Calculated properties

When C on Si's site next to interstitial Cu in α-quartz SiO2 (space group P3221) (charge +2, spin 1/2, about C1 symmetry, nucleus: C with 3 O at 1.27 to 1.30 Å, part of the defect, 3.39 Å from the atom with the most spin) is calculated with r2SCAN on HSE06 geometries, the N↑ − N↓ in the atom's Voronoi cell is 0.000 electrons. We ran r2SCAN on HSE06 geometries on Te on Si's site next to a vacancy of Si in diamond cubic Si (space group Fd-3m) (charge -1, spin 1/2, about Cs symmetry, nucleus: Si with 3 Si at 2.35 to 2.36 Å and 1 Te at 2.62 Å, 4.52 Å from the atom with the most spin, mean of 2 alike) and found that its N↑ − N↓ in the atom's Voronoi cell is 0.027 electrons. When a complex of B substituting for Si and O substituting for C (B_Si–O_C) in 4H-SiC (space group P6₃mc, #186) (4H polytype, charge 0, spin 1/2, on the hexagonal site of C and the quasi-cubic site of Si, about Cs symmetry, nucleus: Si with 4 C at 1.88 to 1.90 Å, 3.06 Å from the atom with the most spin, mean of 2 alike) is calculated with PBEsol on HSE06 geometries, the N↑ − N↓ in the atom's Voronoi cell is 0.022 electrons. We ran r2SCAN on HSE06 geometries on interstitial Au (Auᵢ) in monoclinic HfO₂ (space group P2₁/c, #14) (charge +2, spin 1/2, about Ci symmetry, nucleus: Au with 4 O at 2.09 to 2.10 Å and 2 Hf at 2.61 Å, part of the defect and with the most spin) (remark: this charge is never the stable one) and found that its N↑ − N↓ in the atom's Voronoi cell is 0.434 electrons.